First-principles data

PBE gives cubic TiNiSi in F-43m, #216 (treated as non-magnetic) a formation energy of -0.8 eV/atom. r²SCAN+rVV10 gives In2SnTe4 in C2/c a formation energy of -0.3 eV/atom. r²SCAN predicts that InGa4As4P in I-4 has a formation energy of -0.4 eV/atom. r²SCAN predicts that orthorhombic Na₂BeF₄ in Fddd, #70 has a formation energy of -3.2 eV/atom. PBE gives cubic VMnRh₂ in Fm-3m, #225 a formation energy of -0.2 eV/atom. r²SCAN+rVV10 gives orthorhombic BaInSe₂Br in C222₁, #20 a formation energy of -1.6 eV/atom. r²SCAN+rVV10 gives cubic ordered TlBr₀.₅Cl₀.₅ in Fm-3m, #225 a formation energy of -1.1 eV/atom. r²SCAN predicts that orthorhombic Li₂EuIrIn₂ in Cmcm, #63 has a formation energy of -0.3 eV/atom. r²SCAN+rVV10 predicts that CsMnSb2 in I4/mmm has a formation energy of -0.4 eV/atom. r²SCAN+rVV10 gives tetragonal Ba₃Gd₂O₅Br₂ in I4/mmm, #139 a formation energy of -3.2 eV/atom. r²SCAN gives orthorhombic ordered Cs₁.₅Rb₀.₅Te in Pmc2₁, #26 a formation energy of -1.2 eV/atom. PBEsol gives rhombohedral La₂CdAl₃ in R-3m, #166 a formation energy of -0.5 eV/atom. r²SCAN+U gives rhombohedral SrLaCoFeO₆ in R3, #146 a formation energy of -2.4 eV/atom. r²SCAN gives monoclinic CaSbO₂Cl in P2₁/m, #11 a formation energy of -2.3 eV/atom. r²SCAN+rVV10 gives tetragonal K₂MgCd₃Bi₄ in P-4m2, #115 a formation energy of -0.3 eV/atom. r²SCAN+U predicts that monoclinic FeVO₄ in Cc, #9 has a formation energy of -2.0 eV/atom. Experiment gives FeVO4 (P-1) a formation enthalpy of -277.72 kcal/mol (298 K).